Calculated properties

| formula | symmetry | theory | remark | result |
|---|---|---|---|---|
| Os3Cr | No. 194 | r²SCAN | - | maximum on-site magnetic moment 1.37 μB; magnetic polarization J 0.00 T; magnitude of the spin polarization at the Fermi level 0.00 %; E(lowest non-FM order) − E(FM) -24 meV per magnetic atom |
| RuInBa2O6 | No. 164 | r²SCAN | - | maximum on-site magnetic moment 1.59 μB; magnetic polarization J 0.00 T; E(lowest non-FM order) − E(FM) -22 meV per magnetic atom |
| IrGa7Cu8O16 | No. 1 | r²SCAN | the magnetic order is undecided | maximum on-site magnetic moment 0.36 μB; magnetic polarization J 0.06 T; E(lowest non-FM order) − E(FM) 0.0 meV per magnetic atom |
| Co6CrV | No. 187 | r²SCAN | - | maximum on-site magnetic moment 2.57 μB; magnetic polarization J 0.46 T; magnitude of the spin polarization at the Fermi level 64 % |
| Al8V | No. 139 | r²SCAN | - | maximum on-site magnetic moment 1.76 μB; magnetic polarization J 0.00 T; magnitude of the spin polarization at the Fermi level 0.00 %; E(lowest non-FM order) − E(FM) -22 meV per magnetic atom |
| MgGd2O4 | No. 62 | r²SCAN | - | maximum on-site magnetic moment 6.85 μB; magnetic polarization J 0.00 T; E(lowest non-FM order) − E(FM) -4 meV per magnetic atom |
| GaCo5Mn6 | No. 156 | r²SCAN | - | maximum on-site magnetic moment 3.31 μB; magnetic polarization J 1.51 T; magnitude of the spin polarization at the Fermi level 46 %; E(lowest non-FM order) − E(FM) -114 meV per magnetic atom |
| MnSrGe2O6 | No. 15 | HSE | - | maximum on-site magnetic moment 4.26 μB; magnetic polarization J 0.00 T; E(lowest non-FM order) − E(FM) -4 meV per magnetic atom |
| Bi2RhLa5 | No. 62 | r2SCAN+rVV10 | the magnetic order is undecided | maximum on-site magnetic moment 0.05 μB; magnetic polarization J 0.01 T; magnitude of the spin polarization at the Fermi level 5 % |
| VSnO4 | No. 65 | r2SCAN+U+rVV10 | - | maximum on-site magnetic moment 0.83 μB; magnetic polarization J 0.18 T; E(lowest non-FM order) − E(FM) 1 meV per magnetic atom |
| MgBa4 | No. 139 | r²SCAN | the magnetic order is undecided | maximum on-site magnetic moment 0.11 μB; magnetic polarization J 0.00 T; magnitude of the spin polarization at the Fermi level 38 % |
| zircon-type yttrium chromate(V) | - | r²SCAN | - | maximum on-site magnetic moment 0.80 μB; magnetic polarization J 0.15 T; E(lowest non-FM order) − E(FM) 16 meV per magnetic atom |
| Ni2LiO4 | No. 74 | r2SCAN+U+rVV10 | - | maximum on-site magnetic moment 0.95 μB; magnetic polarization J 0.18 T; E(lowest non-FM order) − E(FM) 3 meV per magnetic atom |
| CuVTi | No. 129 | r²SCAN | - | maximum on-site magnetic moment 1.07 μB; magnetic polarization J 0.00 T; magnitude of the spin polarization at the Fermi level 0.00 %; E(lowest non-FM order) − E(FM) -16 meV per magnetic atom |
| AlCo7 | No. 225 | r²SCAN | - | maximum on-site magnetic moment 1.94 μB; magnetic polarization J 1.53 T; magnitude of the spin polarization at the Fermi level 68 %; E(lowest non-FM order) − E(FM) 135 meV per magnetic atom |
| Zn5Fe2 | No. 166 | r²SCAN | the magnetic order is undecided | maximum on-site magnetic moment 2.87 μB; magnetic polarization J 0.66 T; magnitude of the spin polarization at the Fermi level 45 %; E(lowest non-FM order) − E(FM) 1 meV per magnetic atom |
| VSr2Cl6 | No. 14 | r²SCAN | the magnetic order is undecided | maximum on-site magnetic moment 2.44 μB; magnetic polarization J 0.15 T; E(lowest non-FM order) − E(FM) 0.0 meV per magnetic atom |
| Cu3GeO4 | No. 63 | r2SCAN+rVV10 | - | maximum on-site magnetic moment 0.66 μB; magnetic polarization J 0.00 T; E(lowest non-FM order) − E(FM) -34 meV per magnetic atom |
| Pr3Sn | Pm-3m | r²SCAN | 4f moments left out | maximum on-site magnetic moment 0.21 μB; magnetic polarization J 0.00 T; magnitude of the spin polarization at the Fermi level 0.00 % |
| Al3Ni4Mn | No. 229 | r²SCAN | - | maximum on-site magnetic moment 3.63 μB; magnetic polarization J 0.00 T; magnitude of the spin polarization at the Fermi level 0.00 %; E(lowest non-FM order) − E(FM) -17 meV per magnetic atom |
| MnCu7Sr16O28 | No. 1 | r2SCAN+U | the magnetic order is undecided | maximum on-site magnetic moment 2.59 μB; magnetic polarization J 0.06 T; E(lowest non-FM order) − E(FM) 0.0 meV per magnetic atom |
| PdTb2Ge2 | No. 12 | r2SCAN+rVV10 | 4f moments left out | maximum on-site magnetic moment 0.14 μB; magnetic polarization J 0.06 T; magnitude of the spin polarization at the Fermi level 42 % |
| Sr5Cd3 | I4/mcm | r2SCANh | the magnetic order is undecided | maximum on-site magnetic moment 0.25 μB; magnetic polarization J 0.00 T; E(lowest non-FM order) − E(FM) -11 meV per magnetic atom |
| Cd3Mo(H2PO3)8·4H2O | No. 1 | r2SCAN+rVV10 | the magnetic order is undecided | maximum on-site magnetic moment 2.23 μB; magnetic polarization J 0.07 T; E(lowest non-FM order) − E(FM) 0.0 meV per magnetic atom |
| Ti2SrAs2O | No. 123 | r²SCAN | - | maximum on-site magnetic moment 0.37 μB; magnetic polarization J 0.00 T; magnitude of the spin polarization at the Fermi level 0.00 %; E(lowest non-FM order) − E(FM) -16 meV per magnetic atom |
| Al35WN36 | Cm | r²SCAN | - | maximum on-site magnetic moment 0.98 μB; magnetic polarization J 0.00 T; E(lowest non-FM order) − E(FM) -1 meV per magnetic atom |
| Al2GaTi3 | No. 164 | r²SCAN | - | maximum on-site magnetic moment 0.60 μB; magnetic polarization J 0.09 T; magnitude of the spin polarization at the Fermi level 3 % |
| U2KO6 | No. 225 | r²SCAN | the magnetic order is undecided | maximum on-site magnetic moment 0.90 μB; magnetic polarization J 0.08 T; E(lowest non-FM order) − E(FM) 0.0 meV per magnetic atom |
| Ce3SbAs2 | No. 71 | r2SCAN+rVV10 | the magnetic order is undecided | maximum on-site magnetic moment 0.97 μB; magnetic polarization J 0.00 T; magnitude of the spin polarization at the Fermi level 0.00 %; E(lowest non-FM order) − E(FM) -1 meV per magnetic atom |
| Ca5Sb3 | No. 193 | r²SCAN | the magnetic order is undecided | maximum on-site magnetic moment 0.07 μB; magnetic polarization J 0.04 T; magnitude of the spin polarization at the Fermi level 22 % |
| Al20Gd12O47S | No. 1 | r²SCAN | the magnetic order is undecided | maximum on-site magnetic moment 6.87 μB; magnetic polarization J 0.18 T; E(lowest non-FM order) − E(FM) -1 meV per magnetic atom |
| Al24CoY7O48 | No. 5 | r²SCAN | the magnetic order is undecided | maximum on-site magnetic moment 2.90 μB; magnetic polarization J 0.05 T; E(lowest non-FM order) − E(FM) 0.0 meV per magnetic atom |